MgSe (P4<sub>3</sub>32) was studied in G0W0@HSE06, where its min. E<sub>g</sub>^dir (G0W0, HSE06 start) equals 4.08 eV and its E<sub>g</sub>^dir − E<sub>g</sub> (HSE06+G0W0) equals 0.00 eV. When MgSe (zinc blende, F-43m) is measured, the band gap is 4.05 eV (300 K).